r2SCAN+U shifted to the HSE06 gap gives monoclinic K4Fe4(PO4)5 (Cc) a n∞ of 1.74, a high-frequency relative permittivity of 3.03, a RI at 589 nm of 1.77, a double refraction at long wavelengths of 0.025, a Δn at 589 nm of 0.057 and an energy at which direct absorption first reaches 1 per micrometre of 1.25 eV.
r2SCAN+rVV10 gives monoclinic LaC (C2/m) a hyperbolic bandwidth of 0.00 eV and a mean imaginary part of the interband dielectric function from 800 to 2500 nm of 23.